Calculated properties

Calculations on electrons in Ca5Si2N6 [C2/c] with r²SCAN with spin–orbit coupling yield a thermoelectric power (TEP) at 600 K with doping of 1e+18 per cubic centimetre of -536 μV/K, a thermoelectric power (TEP) at 600 K with doping of 1e+19 per cubic centimetre of -343 μV/K, a thermoelectric power (TEP) at 600 K with doping of 1e+20 per cubic centimetre of -184 μV/K and a thermoelectric power (TEP) at 600 K with doping of 1e+21 per cubic centimetre of -78 μV/K. With DFT-r2SCAN, we obtain for hexagonal Dy(OH)3 [P63/m] an ion-clamped dielectric constant of 3.15, a real part of the refractive index of 1.78, a birefringence of 0.055, a reflectance in the transparent region below the gap of 0.078, an electronic polarisability of 5.96 Å³ per formula unit and a frequency of the highest polar LO mode of 3803 cm^-1. With HSE06 with spin–orbit coupling, we obtain for LaMgCuP2 [P3m1] an undoped Seebeck coefficient at 600 K in the density-of-states scattering model of 439 μV/K and an undoped Seebeck coefficient at 900 K in the density-of-states scattering model of 289 μV/K. Calculations on Li2ZrTeO6 [R3] with DFT-r2SCAN yield a root-mean-square displacement of Li along one axis at 0 K of 0.089 Å, a root-mean-square displacement of Zr along one axis at 0 K of 0.033 Å, a root-mean-square displacement of Te along one axis at 0 K of 0.027 Å and a root-mean-square displacement of O along one axis at 0 K of 0.055 Å. With r²SCAN+rVV10, we obtain for Y4TeSe5 [C2/m] (at 300 K) a median free path of the heat carriers of 20 nm, a median group velocity of heat-carrying phonons of 1.8 km/s and a thermal-conductivity-weighted median phonon lifetime of 12 ps. Calculations on holes in HfSiO4 [I41/amd] with r²SCAN with spin–orbit coupling yield a thermoelectric power (TEP) at 900 K with doping of 1e+18 per cubic centimetre of 819 μV/K, a thermoelectric power (TEP) at 900 K with doping of 1e+19 per cubic centimetre of 621 μV/K, a thermoelectric power (TEP) at 900 K with doping of 1e+20 per cubic centimetre of 424 μV/K and a thermoelectric power (TEP) at 900 K with doping of 1e+21 per cubic centimetre of 239 μV/K. With r²SCAN and HSE06, we obtain for tetragonal Ca₂NiN₂ [#139] an ion-clamped dielectric constant of 5.86, an ε_ion of 8.69, a real part of the refractive index of 2.42, a birefringence of 0.472, a reflectance in the transparent region below the gap of 0.172 and an electronic polarisability of 11.3 Å³ per formula unit. Calculations on conduction-band electrons in orthorhombic Rb₂Au₃Tl [#51] with r²SCAN with spin–orbit coupling (remark: The undoped crystal's own electrons and holes change the coefficient by 10 μV/K or more up to 10²⁰ per cm³ at 300 K, up to 10²⁰ at 600 K and up to 10²¹ at 900 K, and the second set's often at heavier doping and lower temperature too. Those values hang on the overlap, and on giving electrons and holes the same relaxation time. r2SCAN can close a real gap. HSE06 gives these bands no gap) yield a thermoelectric power (TEP) at 600 K with doping of 1e+18 per cubic centimetre of -6 μV/K, a thermoelectric power (TEP) at 600 K with doping of 1e+19 per cubic centimetre of -6 μV/K, a thermoelectric power (TEP) at 600 K with doping of 1e+20 per cubic centimetre of -11 μV/K and a thermoelectric power (TEP) at 600 K with doping of 1e+21 per cubic centimetre of -39 μV/K. With r²SCAN+rVV10, we obtain for cubic Ba₂AuAs [#225] a vibrational free energy at 50 K of 12 meV per atom, a vibrational free energy at 100 K of 2 meV per atom, a vibrational free energy at 200 K of -35 meV per atom, a vibrational free energy at 298 K of -83 meV per atom, a vibrational free energy at 600 K of -276 meV per atom and a vibrational free energy at 1000 K of -593 meV per atom. Calculations on hexagonal ordered W₀.₅Mo₀.₅Se₂ [#187] with r²SCAN and r²SCAN+rVV10 yield an ordinary refractive index of 3.897 and a refractive index n_c (E ∥ c) of 2.557. With r²SCAN+U and HSE06, we obtain for rhombohedral BiFe(BO₃)₂ [#148] a frequency of the strongest IR mode of 1208 cm^-1, an IR intensity of the most intense mode of 6687 km/mol, a total intensity of the IR-active modes of 11692 km/mol and a frequency of the highest polar LO mode of 1354 cm^-1. Calculations on SrAu2(SO4)4 [Fddd] with DFT-r2SCAN yield an ion-clamped dielectric constant of 2.94, an ε_ion of 2.63, a real part of the refractive index of 1.71, a birefringence of 0.408, a reflectance in the transparent region below the gap of 0.069 and an electronic polarisability of 34.8 Å³ per formula unit. With DFT-r2SCAN, we obtain for monoclinic ZnSiAsP [#9] (remark: without LO-TO splitting) a highest phonon wavenumber at q = 0 (without LO–TO splitting) of 477 cm^-1. With DFT-r2SCAN, we obtain for monoclinic ZnSnAsP [#9] an ion-clamped dielectric constant of 11.9, an ε_ion of 2.25, a real part of the refractive index of 3.45, a birefringence of 0.078, a reflectance in the transparent region below the gap of 0.303 and an electronic polarisability of 17.9 Å³ per formula unit. With DFT-r2SCAN, we obtain for orthorhombic indium tellurate (In₂TeO₆) [#58] (absolute temperature 300 K) a phonon frequency at 50% of cumulative κ_lat (grain size 100 nm) of 78 cm^-1 and a phonon frequency at 90% of cumulative κ_lat (grain size 100 nm) of 164 cm^-1. With DFT-r2SCAN, we obtain for 2H-cuprous aluminate an a-axis thermal pressure coefficient at 300 K of 3.5 MPa/K, a thermal pressure slope ∂P_th/∂T along b at 300 K of 3.5 MPa/K and a thermal pressure coefficient along the c axis at 300 K of 2.7 MPa/K.